First-principles data

When Na3Ag3As2 in R-3m (under uniaxial strain of +3.6% in the [1-100] direction, other dimensions fixed) is calculated with hybrid DFT (HSE06), the mean distance to the closest neighbouring atom is 2.790 Å, the shortest Na–neighbor distance in the first coordination shell is 2.949 Å and the maximum distance from Na to its first-shell neighbors is 3.848 Å.

We ran DFT (r2SCAN) on Y3HfZn2Al6 in R3m (lattice fixed to that of HfSc3Zn2Al6) and found that its mean distance to the closest neighbouring atom is 2.749 Å and its average Y-site bond length (16 nearest neighbors) is 3.137 Å.

We ran DFT (r2SCAN) on AlGaTe2 in P4/nmm ((001)-plane biaxial strain: -1.5%, cell clamped out of plane) and found that its mean distance to the closest neighbouring atom is 2.866 Å, its shortest Al–neighbor distance in the first coordination shell is 2.847 Å and its maximum distance from Al to its first-shell neighbors is 2.917 Å.

When Hf2TaCo9 in R-3m ((0001)-plane biaxial strain: +2.25%, cell clamped out of plane) is calculated with DFT (r2SCAN), the mean distance to the closest neighbouring atom is 2.443 Å, the shortest Ta–neighbor distance in the first coordination shell is 2.762 Å and the maximum distance from Ta to its first-shell neighbors is 3.175 Å.

When Cu2SiSe4 in I-42m ((110)-plane biaxial strain: +2.4%, cell clamped out of plane) is calculated with DFT (r2SCAN), the mean distance to the closest neighbouring atom is 2.327 Å, the shortest Si–neighbor distance in the first coordination shell is 2.298 Å and the maximum distance from Si to its first-shell neighbors is 2.305 Å.

We ran hybrid DFT (HSE06) on BaIrPtO6 in P312 (+1% biaxial strain in the (0001) plane, other dimensions held) and found that its mean distance to the closest neighbouring atom is 2.034 Å, its shortest Pt–neighbor distance in the first coordination shell is 2.007 Å and its maximum distance from Pt to its first-shell neighbors is 2.007 Å.

When Mn2AlAu in P4/mmm (on the lattice of Mn2AlZn) is calculated with DFT (PBEsol), the mean distance to the closest neighbouring atom is 2.534 Å and the average Au-site bond length (8 nearest neighbors) is 2.534 Å.

When Ca2LiGa3Al4 in P-4m2 (lattice fixed to that of Ca2CuGa3Al4) is calculated with DFT (r2SCAN), the mean distance to the closest neighbouring atom is 2.661 Å and the average Li-site bond length (4 nearest neighbors) is 2.559 Å.

When alpha-quartz SiO2 in P3_221 ([11-20]–[0001] shear strain: +3.6%) is calculated with hybrid DFT (HSE06), the mean distance to the closest neighbouring atom is 1.608 Å, the shortest O–neighbor distance in the first coordination shell is 1.603 Å and the maximum distance from O to its first-shell neighbors is 1.617 Å.

When selenospinel CuRh2Se4 ((100)-plane biaxial strain: -2.25%, cell clamped out of plane) is calculated with DFT (r2SCAN), the mean distance to the closest neighbouring atom is 2.372 Å, the shortest Rh–neighbor distance in the first coordination shell is 2.456 Å and the maximum distance from Rh to its first-shell neighbors is 2.462 Å.

We ran DFT (r2SCAN) on In4Ta2O11 in P-1 (lattice fixed to that of Bi4Ta2O11) and found that its mean distance to the closest neighbouring atom is 2.001 Å and its mean radius of the first coordination shell around the indium site is 2.334 Å.

We ran DFT (PBEsol) on Fe2PtNi5 in Cmmm ((001)-plane biaxial strain: +1.5%, cell clamped out of plane) and found that its mean distance to the closest neighbouring atom is 2.496 Å, its shortest Ni–neighbor distance in the first coordination shell is 2.464 Å and its maximum distance from Ni to its first-shell neighbors is 2.661 Å.

We ran rVV10 on V5Se2 in I4/mmm (lattice fixed to that of Nb5Se2) and found that its mean distance to the closest neighbouring atom is 2.646 Å and its mean radius of the first coordination shell around the vanadium site is 2.913 Å.

When Au7Co in Fm-3m (lattice fixed to that of Ir7Co) is calculated with DFT (r2SCAN), the mean distance to the closest neighbouring atom is 2.701 Å and the average Au-site bond length (12 nearest neighbors) is 2.701 Å.

When TiPt2Se3Te3 in P3m1 (on the lattice of HfPt2Se3Te3) is calculated with r2SCAN+D3(BJ), the mean distance to the closest neighbouring atom is 2.637 Å and the average Ti-site bond length (6 nearest neighbors) is 2.779 Å.

When BiN2F5 in Immm (lattice fixed to that of SbN2F5) is calculated with HSE06+D3, the mean distance to the closest neighbouring atom is 1.751 Å and the average Bi-site bond length (6 nearest neighbors) is 1.979 Å.

When monoclinic VTe2 ([100]–[010] shear strain: +5.4%) is calculated with r2SCAN+D3(BJ), the mean distance to the closest neighbouring atom is 2.607 Å, the shortest V–neighbor distance in the first coordination shell is 2.539 Å and the maximum distance from V to its first-shell neighbors is 2.783 Å.

When PdAu2Sn4 in R-3m (on the lattice of PdCu2Sn4) is calculated with DFT (r2SCAN), the mean distance to the closest neighbouring atom is 2.666 Å and the average Au-site bond length (8 nearest neighbors) is 2.757 Å.

We ran HSE06+D3 on Zr2TiS3Se3 in R3 (+1% uniaxial strain along [11-20], other dimensions held) and found that its mean distance to the closest neighbouring atom is 2.505 Å, its shortest S–neighbor distance in the first coordination shell is 2.447 Å and its maximum distance from S to its first-shell neighbors is 2.543 Å.

When ScPdNS in P4/mmm (on the lattice of ScNiNS) is calculated with DFT (r2SCAN), the mean distance to the closest neighbouring atom is 2.260 Å and the average Pd-site bond length (6 nearest neighbors) is 2.349 Å.

We ran DFT (r2SCAN) on CaSrZn2Sn2 in P-3m1 (lattice fixed to that of BaSrZn2Sn2) and found that its mean distance to the closest neighbouring atom is 2.985 Å and its average Ca-site bond length (12 nearest neighbors) is 3.515 Å.

We ran DFT (r2SCAN) on MnFe8Pt2Pd in Amm2 ([001]–[010] shear strain: +2.25%) (remark: not the ground state) and found that its mean distance to the closest neighbouring atom is 2.543 Å, its shortest Fe–neighbor distance in the first coordination shell is 2.515 Å and its maximum distance from Fe to its first-shell neighbors is 2.831 Å.

We ran DFT (PBEsol) on BaSrZr2O6 in R3m (20 GPa) (remark: doubtful: the cell's symmetry or starting geometry may have kept it from a lower structure) and found that its mean distance to the closest neighbouring atom is 2.173 Å, its shortest Sr–neighbor distance in the first coordination shell is 2.823 Å and its maximum distance from Sr to its first-shell neighbors is 2.823 Å.

When Cs2NbBr6 in C2/m (lattice fixed to that of Tl2NbBr6) is calculated with DFT (r2SCAN), the mean distance to the closest neighbouring atom is 2.810 Å and the average Cs-site bond length (5 nearest neighbors) is 3.674 Å.

We ran DFT (PBEsol) on TiMnPdCd in Pmmm ((010)-plane biaxial strain: +1.5%, cell clamped out of plane) (remark: doubtful) and found that its mean distance to the closest neighbouring atom is 2.702 Å, its shortest Ti–neighbor distance in the first coordination shell is 2.702 Å and its maximum distance from Ti to its first-shell neighbors is 2.944 Å.

When Sn2CrTe2F2 in P-4m2 ((001)-plane biaxial strain: +4.5%, cell clamped out of plane) is calculated with DFT (r2SCAN) (remark: not the ground state), the mean distance to the closest neighbouring atom is 2.660 Å, the shortest Sn–neighbor distance in the first coordination shell is 2.557 Å and the maximum distance from Sn to its first-shell neighbors is 2.557 Å.

When WMo6 in C2/m ((001)-plane biaxial strain: +1.6%, cell clamped out of plane) is calculated with DFT (r2SCAN), the mean distance to the closest neighbouring atom is 2.737 Å, the shortest W–neighbor distance in the first coordination shell is 2.737 Å and the maximum distance from W to its first-shell neighbors is 2.776 Å.

When InGa2Sb3As6 in P3m1 (on the lattice of InGa2Al3As6) is calculated with DFT (r2SCAN), the mean distance to the closest neighbouring atom is 2.565 Å and the average Sb-site bond length (4 nearest neighbors) is 2.687 Å.

We ran DFT (r2SCAN) on Ag6SeO6 in R-3 (on the lattice of Ag6TeO6) and found that its mean distance to the closest neighbouring atom is 2.009 Å and its average Se-site bond length (6 nearest neighbors) is 1.853 Å.

When Pd3Sb2S8 in P-3m1 (on the lattice of Pd3V2S8) is calculated with r2SCAN+D3(BJ), the mean distance to the closest neighbouring atom is 2.336 Å and the average Sb-site bond length (4 nearest neighbors) is 2.357 Å.

We ran DFT (r2SCAN) on CuMo8 in I4/mmm (under uniaxial strain of +1.5% in the [110] direction, other dimensions fixed) and found that its mean distance to the closest neighbouring atom is 2.691 Å, its shortest Cu–neighbor distance in the first coordination shell is 2.722 Å and its maximum distance from Cu to its first-shell neighbors is 2.742 Å.

We ran DFT (r2SCAN) on TaCoIr in Cmcm (lattice fixed to that of TaCoNi) and found that its mean distance to the closest neighbouring atom is 2.439 Å and its average Ir-site bond length (12 nearest neighbors) is 2.609 Å.